DFT results

crystal	system	method	remark	ω_harm [cm⁻¹]
hydroxylated α-cristobalite SiO₂(101) (single silanols, 4.9 OH/nm²)	band of the Si-C stretch of CH2 bonded to C and Si (mixed with the symmetric Si-O stretch of O bonded to two Si; skeletal bend at Si bonded to C, two Cl and O; one mode per cell) at the reacting site after the step O-H* + Si(nPr)Cl3 → O-Si(nPr)Cl2* + HCl, A_cell = 1.6 nm²	r2SCAN+rVV10	such values missed their lab check in r2SCAN+rVV10; the product may have lower forms	786